First-principles data

Crystal  Symmetry  System  Theory  Remark  Result
clean GaN(11-20)  -  reaction In (adatom) + Ga (top layer) → In (top layer) + Ga (adatom) (an adatom's exchange into the top layer), 1.14 nm² cell  HSE06-D3(BJ)//r²SCAN+rVV10  not checked against measurements; its electronic state is in doubt  E_a 2.32 eV; reverse barrier 0.98 eV
gas-phase dissociation TeCl(NEtMe) → TeCl + NEtMe  -  -  r²SCAN-D4//ωB97X-D3(BJ)  not checked against measurements  0 K bond dissociation energy 1.78 eV
beta-silicon nitride  -  Va(N)-Si(N), most stable configuration of each charge state  HSE  not checked against measurements  V_rel (q = -2, E_F = VBM) 10.5 Å3; relaxation volume of the defect with charge -2, electron chemical potential at the CBM 6.1 Å3; strain derivative of the defect formation energy, dE_f/dε, for biaxial tension in the (001) plane, q = -2, E_F at the VBM -101 meV/%; rate of change of the formation energy with uniaxial-stress tensile strain along [100], q = -2, Fermi energy at the valence band edge, lowest value over orientations -147 meV/%; max ∂E_form/∂ε for [100] uniaxial stress, tension positive, maximum taken over orientations, charge state q = -2, ε_F = VBM 136 meV/%
an extra Al atom in amorphous sp²-bonded BN  -  mean over cells' lowest sites  r²SCAN+rVV10 on r²SCAN geometries  not checked against measurements; the glass is a bond-switching model; a charge between them is left out, as it didn't stay on the guest; inside a band  (3+/+) transition level above the valence band -0.75 eV
antipolar orthorhombic (Pbca) Hf0.5Zr0.5O2 with Al on 6.25% of the cation sites, compensating vacancies on 1.56% of the O sites and uncompensated vacancies on 3.12% of the O sites  -  stress-free, one quasi-random Hf15Zr15Al2O61 cell  GGA-PBEsol  not checked against measurements  calculated band-gap energy (counting any defect levels) 1.13 eV
amorphous Al2O3 surface bearing 7.2 OH groups per nm²  -  reaction OH* + imidazole → N2C3H3* + H2O, surface cell area 1.11 nm², p = 10 Pa  transition-state theory on ωB97M-V//r²SCAN+rVV10  r2SCAN+rVV10 missed its lab check on sticking probabilities; one patch of a glass that a learned potential made; other bonds change too; the slab has a lower form  Arrhenius parameter E_a for the rate constant from the adsorbed state at 250 °C 1.45 eV; log10 of the surface reaction rate constant relative to the adsorbed state, k in s⁻¹, T = 250 °C -2.2; base-10 logarithm of the reverse rate coefficient in s⁻¹ at 250 °C 11.8; log10 of the reaction probability at 250 °C -9.3
dissociation of [Sr(H2PO4)(H2O)7]⁺ into [Sr(HPO4)(H2O)7] and H⁺ in aqueous solution  -  ligand, in any protonation state: phosphate  r²SCAN-D4/SMD//B3LYP-D4 with 12 explicit outer waters  the same calculation in ωB97M-V/SMD missed its lab check; the method's mean absolute error on like measurements is 2.6 log units  pK_a at 25 °C 4.4
cubic Nb (niobium metal)  Im-3m, #229  isolated [111] nanowire with a diameter of 1.73 nm, made, 37-atom repeat unit  r²SCAN  this method missed its lab check on elements' work functions; magnetic here, unlike the bulk, perhaps spuriously  Φ 4.21 eV
an adlayer of atomic Cl on Si-terminated PtSi(011) (axes b < a < c)  -  1.58 nm² cell  rev-vdW-DF2  -  Φ at 5.1 adsorbates per nm² 5.50 eV; adsorbate Bader charge, averaged over the adlayer, at 5.1 adsorbates/nm² -0.70 e; Φ at 5.7 adsorbates per nm² 5.52 eV; adsorbate Bader charge, averaged over the adlayer, at 5.7 adsorbates/nm² -0.69 e; Φ at 6.3 adsorbates per nm² 5.53 eV; adsorbate Bader charge, averaged over the adlayer, at 6.3 adsorbates/nm² -0.69 e
Ru(0001) with one fcc-bound H atom per top-layer Ru atom  -  Cl atom (bonded to Al; one of 3 alike) of intact adsorbed AlCl3, surface concentration Γ = 0.99 nm⁻²  RPBE ΔSCF on r²SCAN+rVV10 geometries  not checked against measurements  Cl 2p3/2 BE shift (after adding the work function of the surface without adsorbates, reference: Cl attached to Al in AlCl3 vapor) -3.58 eV
the reaction SiO* → O* + Si* on Ir(111)  -  -  optB88-vdW//rev-vdW-DF2  not checked against measurements  ΔE of reaction with adsorbates at infinite separation 0.54 eV
loss of one Cl atom from adsorbed MoOCl4 to the Mo(110) surface, leaving MoOCl3* and Cl*, at a silicon precoverage of 10.7 atoms per nm²  -  1.12 nm² surface supercell  optB88-vdW//rev-vdW-DF2  the same calculation in rev-vdW-DF2 missed its lab check on clean surfaces' barriers  saddle-point energy with respect to the gaseous reactant -2.37 eV
N on O's site in amorphous Ga-Zn oxide (Ga:Zn = 1:5)  -  at an O site originally bonded to Ga at 1.82 Å, Ga at 1.84 Å, Zn at 1.98 Å  r²SCAN  a learned potential made the glass; not checked against measurements, and a related check on crystals missed; a single hole may be bound too weakly; one site in one model  (0/-) acceptor level below the conduction band 0.85 eV; acceptor ionization energy (0/-) 0.47 eV
COOH adsorbed on Si-terminated hexagonal MoSi2(10-11)  -  -  rev-vdW-DF2  this method missed its lab check; the surface itself rearranges  reaction energy to form it from the gases H2O, CH4 and H2 1.19 eV
•Si≡O_3 centre near the Si(001)/SiO2 interface (model 2)  -  2.6 angstroms inside the SiO2 (amorphous) from interface 1  HSE  one site in one model; its depth differs with its charge  total spin magnetic moment (q = +1) 0.00 μ_B; distance from the Si atom to its nearest bonded neighbor, O, in the +1 charge state 1.576 Å; IAO atomic charge of Si for the defect in charge state +1 1.81 e
pristine Hf-terminated (110) surface of CuAl2-type Hf2Si  -  termination with the outermost layer 0.87 Å above the (Si) layer beneath it, primitive surface unit cell  r²SCAN  -  top-layer relaxation (negative inward) -27.5 %
Si (silicon)  -  Fe(i) center, charge +1, spin 3/2, about C3v symmetry, nucleus: Si with 4 Si at 2.36 to 2.42 Å and 1 Fe at 2.70 Å, 2.7 Å from the atom with the most spin, mean of 3 alike  HSE  the isotropic part lacks core polarization  ²⁹Si A-tensor principal component of least magnitude -4.56 MHz; ²⁹Si principal hyperfine coupling constant (intermediate in magnitude) -5.32 MHz; ²⁹Si HF tensor principal value A_ii (largest in magnitude) -8.13 MHz
amorphous Si2N2O  -  reaction Si-N + HF → Si-F + H-N of one molecule with one Si-N bond, lowest found in a search over such bonds  rev-vdW-DF2 on r²SCAN+rVV10 geometries  barely checked against measurements; a learned potential made the glass; probably about 0.2 eV too low, to judge by coupled cluster on molecules; the molecule may have easier ways to react; the attacked bond doesn't fully break  transition-state energy relative to the gas-phase molecule and pristine glass 0.09 eV
amorphous MoO3, OH coverage 4.1 nm⁻² (native MoOx model)  -  acetic acid adsorbed, 1.46 nm² surface unit cell  rev-vdW-DF2//r²SCAN+rVV10  not checked against measurements; one patch of a glass that a learned potential made  E_ads of the molecule (negative = bound) -1.04 eV
the gas-phase reaction TiCl3(NEt2) → TiHCl3 + EtN=CHMe  -  -  transition-state theory on ωB97M(2)//PBE0-D3(BJ)  not checked against measurements; the saddle lies below the separated products  log10 of the HPL rate constant k∞ in s⁻¹ at 200 °C -9.8; log10 of the HPL rate constant k∞ in s⁻¹ at 300 °C -5.7; log10 of the HPL rate constant k∞ in s⁻¹ at 400 °C -2.9
amorphous InGaZnO4  -  O atom (of those within 4 Å) whose 1s level changes most at an O vacancy (charge 0)  LAK on r²SCAN geometries  such values missed their lab check; a learned potential made the glass; some sites may ionize in a larger cell; some sites include a lasting rearrangement of the glass  ¹⁷O C_Q magnitude (mean of 64 sites) 3.37 MHz; min abs(C_Q) of ¹⁷O over 64 sites 0.94 MHz; largest absolute ¹⁷O quadrupole coupling constant C_Q among 64 sites 6.05 MHz; variability (1 SD) in the magnitude of the ¹⁷O QCC (C_Q) across 64 sites 1.17 MHz; 3-site mean of the magnitude of C_Q = eQV_zz/h for O-17 bound to 2 Ga and 1 Zn 4.96 MHz; 6-site mean of the magnitude of C_Q = eQV_zz/h for O-17 bound to 1 Ga and 2 Zn 3.69 MHz
CaSn  Cmcm  r2SCAN structure, axes c < a < b  GGA-PBEsol  -  G/A (ballistic) across (001) 0.346 ×10¹⁵ S/m²; G/A (ballistic) across (100) 0.257 ×10¹⁵ S/m²; G/A (ballistic) across (010) 0.214 ×10¹⁵ S/m²; G/A (ballistic) across (110) 0.265 ×10¹⁵ S/m²; G/A (ballistic) across (101) 0.322 ×10¹⁵ S/m²; G/A (ballistic) across (011) 0.331 ×10¹⁵ S/m²
one ruthenium atom incorporated on the molybdenum sublattice of Mo3Si at 0.6 Å below the silicon-terminated (110) face  -  -  rev-vdW-DF2  this method missed its lab check on pure metals  E_sub (Ru replacing Mo, solid Ru and Mo as references) 0.13 eV; seg. energy (ref. like site at depth 4.1 Å, negative favors this site) -0.34 eV
aluminum- and titanium-doped Pca2_1 Hf0.5Zr0.5O2 with the two dopants on 12.5% and 6.25% of the cation sites respectively and 3.12% of the O sites vacant for charge compensation  -  zero stress, one Hf13Zr13Al4Ti2O62 special quasirandom structure (SQS)  r²SCAN+rVV10  a more distorted form of the stress-free polar phase is lower  ε_r^S (static, mean) 23.4; static dielectric tensor component ε_11 at fixed strain, with 1 along the long axis a 19.6; ε_22(0), electronic plus ionic, at fixed strain 24.7; ε_cc(0) at fixed strain, c being the polar axis 25.9
ZnF2(110) plus one ZnF2 unit  -  reaction Zn(CH3)2* → Zn(CH3)2(g) at the added Zn atom (originally bonded to 5 F), surface unit cell of 1.65 nm²  RPBE//r²SCAN+rVV10  not checked against measurements; a state may be metastable  etch product desorption energy -0.51 eV
tetragonal WSi2 (tungsten disilicide)  I4/mmm, #139  freestanding 2.27 nm (110) film, 10 ML, T = 300 K, I ∥ [1-10]  PBEsol on rescaled r²SCAN geometries  not checked against measurements  width-normalized ballistic conductance 10.1 G₀/nm; conductance per unit cross-section in the ballistic limit 0.345 ×10¹⁵ S/m²; ratio of ballistic conductance per cross-sectional area to that of the bulk 2.51; conductivity relative to bulk at the same constant relaxation time 1.40
anion-substituted WZ Al0.75Sc0.25N ([As] = 8.33% of anions)  -  zero stress, one Al36Sc12N44As4 special quasirandom structure (SQS)  HSE  the same calculation in r2SCAN+rVV10 missed its lab check  ε_xx^∞ (x ⊥ c) 5.21; extraordinary component of the high-frequency dielectric tensor, E ∥ c 5.59
reaction NH3* + O* → NH2* + OH* on Si-terminated NiSi2(111)  -  -  harmonic transition-state theory on rev-vdW-DF2  this method missed its lab check on barriers; no saddle, as the path falls straight to the products  log10 of the reverse rate constant in s⁻¹ at 300 °C, per site at unit coverages 3.0
aqueous species Ir(NH3)6³⁺  -  octahedral, spin multiplicity 1  ωB97M-V/SMD//B3LYP-D4 with no outer waters  -  Ir–N(NH₃) WBI 0.44
(Lu, Ta)-codoped t-Hf0.5Zr0.5O2 (P42/nmc) with dopants on 6.25% and 6.25% of cation sites, respectively  -  zero stress, one Hf14Zr14Lu2Ta2O64 special quasirandom structure (SQS)  GGA-PBEsol  not checked against measurements  mean high-frequency relative permittivity 5.37
anion dissociation (GeH2F⁻ → GeH2⁻ + F, gas phase)  -  -  ωB97M-V//ωB97X-D3(BJ)  not checked against measurements  reaction energy for dissociation at 0 K 5.19 eV
perovskite SrTiO3 with 1 Zr for Ti in 4 formula units  -  (001) film clamped to the lattice of SrMoO3, space group P1, pseudocubic axes a ≤ b  GGA-PBEsol  not checked against measurements; for one orientation of the dopants; omits the quantum motion that keeps real SrTiO3 non-polar; includes local shifts around the defects  average Ti polar off-centering along a 0.070 Å; b component of the average Ti polar displacement 0.068 Å; avg. Ti polar shift ∥ c 0.090 Å